First-principles data

1. a single Co adatom on Cu(111) with Si in a quarter of its top layer: DFT-PBEsol (remark: the same calculation in r2SCAN+rVV10 missed its lab check on metal adatoms; the added element's arrangement is assumed) adsorption energy from the free atom (negative if bound) -3.754 eV